Task: estimate the rev-vdW-DF2//r2SCAN+rVV10 result for the reaction Mo(PhEt)2 → C16H19Mo* + H* (by C-H scission; Mo(PhEt)2 = bis(ethylbenzene)molybdenum) at a full inhibitor layer of trimethoxy(propyl)silane (bound by Si(nPr)(OMe)3 → SiC5H13O2* + CH2O* + ½ H2; 2.0 per nm²) on bare Mo(110) (1.54 nm² cell) (remark: not checked against measurements).
Answer: reaction energy to the adsorbed products, relative to the separated reactants -0.49 eV

Task: estimate the optB88-vdW//rev-vdW-DF2 result for the reaction CH3C(O)NC* → CH3CO* + CN* on Ru(0001) (remark: not checked against measurements).
Answer: ΔEr (each adsorbed species calculated separately) 0.11 eV

Q: What does rev-vdW-DF2 give for the bond scission of adsorbed CHCCHC that gives CCHCC* and H* on cobalt (0001) (remark: not checked against measurements)?
A: The ΔEr (each adsorbed species calculated separately) is 0.37 eV.

Task: estimate the RPBE//rev-vdW-DF2 result for the reaction Si(CH3)3(N(C(CH3)(NCH3))(CH3))* → Si(CH3)2(N(C(CH3)(NCH3))(CH3))* + CH3* on Cu(111) (remark: not checked against measurements).
Answer: ΔEr (each adsorbed species calculated separately) 0.82 eV

Q: What does rev-vdW-DF2 give for the surface reaction H2O(ads) + O(ads) → 2 OH(ads) on Ir(111) (remark: not checked against measurements)?
A: The ΔEr (each adsorbed species calculated separately) is 0.49 eV.

Q: What does r2SCAN+rVV10 give for the etch step ClF3(g) → Cl (on 3 Nb) + 3 F (each on 3 Nb) (ClF3 breaking its Cl-F bond) on clean (110) surface of niobium (lateral cell area of 1.23 nm²) (remark: not checked against measurements)?
A: The reaction energy referenced to the separated reactants is -16.20 eV.

Q: What does RPBE//rev-vdW-DF2 give for the bond-breaking step that turns adsorbed Al(CH3)BrCl into adsorbed Al(CH3)Br plus chlorine adatom on Al/Sc-terminated Al3Sc(111) (remark: this method puts whole depositions too far uphill)?
A: The ΔEr (each adsorbed species calculated separately) is -0.14 eV.

Q: What does r2SCAN+rVV10 give for the reaction H* + H* → H2(g) (recombinative desorption) with one atom from each of two neighbouring top atoms that aren't dimerised (GeH-H and GeH-H) on Ge(001)-(2×1)-H surface with the in-plane lattice strained +1.5% from its unstrained value (2.64 nm² slab cell) (remark: not checked against measurements)?
A: The E_rxn to fully separated products is -0.01 eV, the reaction energy ΔE before by-product desorption, products adsorbed is -0.02 eV and the energy required to desorb the gaseous product is 0.01 eV.

Task: estimate the rev-vdW-DF2//r2SCAN+rVV10 result for the reaction O-H* + Hf(MeCp)2Me(OMe) → O-Hf(MeCp)2Me* + MeOH (Hf(MeCp)2Me(OMe) = methoxo(methyl)bis(methylcyclopentadienyl)hafnium) on hydroxylated monoclinic ZrO2 (-111) surface with a bridging OH density of 4.5 nm⁻² (lateral cell area: 1.33 nm²) (remark: not checked against measurements).
Answer: reaction energy to the adsorbed products, relative to the separated reactants -1.40 eV, reaction energy between isolated reactants and isolated products -0.71 eV and energy of desorption of the volatile product 0.69 eV

Q: What does optB88-vdW//r2SCAN+rVV10 give for the reaction Cl* + SiMe3(NMe2) → NMe2* + SiMe3Cl (SiMe3(NMe2) = (dimethylamino)trimethylsilane) on (101) surface of α-cristobalite SiO2 with an areal chlorine density of 4.9 nm⁻² (lateral cell area: 1.63 nm²) (remark: not checked against measurements)?
A: The reaction energy to the adsorbed products, relative to the separated reactants is -0.76 eV, the reaction energy between isolated reactants and isolated products is -0.40 eV, the annealed-surface reaction energy, separated reactants to separated products is -0.52 eV and the energy of desorption of the volatile product is 0.36 eV.

Q: What does rev-vdW-DF2//r2SCAN+rVV10 give for the reaction OH* + pyrrole → NC4H4* + H2O on amorphous Al2O3 film surface with an areal OH density of 7.2/nm² (lateral cell area: 1.11 nm²) (remark: not checked against measurements; one patch of a glass that a learned potential made; other bonds change too; the slab has a lower form)?
A: The reaction energy to the adsorbed products, relative to the separated reactants is 0.10 eV, the reaction energy between isolated reactants and isolated products is 1.04 eV and the energy of desorption of the volatile product is 0.94 eV.

Q: What does optB88-vdW//rev-vdW-DF2 give for C2H2* decomposition to CHC* + H* on the Si termination of C49-TiSi2(021) in the a < c < b cell setting (remark: not checked against measurements)?
A: The ΔEr (each adsorbed species calculated separately) is 0.12 eV.

Task: estimate the RPBE//rev-vdW-DF2 result for the surface reaction CCHCH2CCCHCHC_ads → CCH2CHC_ads + CCHCHC_ads over Rh(211) (remark: not checked against measurements).
Answer: ΔEr (each adsorbed species calculated separately) -0.09 eV

Task: estimate the RPBE//rev-vdW-DF2 result for splitting of chemisorbed CH3CCHCCH2 into adsorbed CH3CCHCCH and a hydrogen adatom on Si-terminated NiSi2(111) (remark: not checked against measurements).
Answer: ΔEr (each adsorbed species calculated separately) 0.62 eV

Q: What does RPBE//rev-vdW-DF2 give for CH2CH dissociation into CH2 and CH on the Si-terminated (011) surface of PtSi (lattice axes b < a < c) (remark: not checked against measurements; the surface itself rearranges)?
A: The ΔEr (each adsorbed species calculated separately) is 1.60 eV.

Task: estimate the HSE06-D3(BJ)//r2SCAN+rVV10 result for the reaction [C5H7O2]* + HfCl4 → Cl* + [C5H7O2]HfCl3* at a full inhibitor layer of acetylacetone (enol) (bound by Hacac + OH* → C5H7O2* + H2O; 2.8 per nm²) on Cu native-oxide surrogate, Cu2O(100) with 5.6 bridging OH per square nanometer (lateral cell area: 1.43 nm²) (remark: not checked against measurements; a product has no bond to the surface, and might desorb; other bonds change too).
Answer: reaction energy to the adsorbed products, relative to the separated reactants -1.15 eV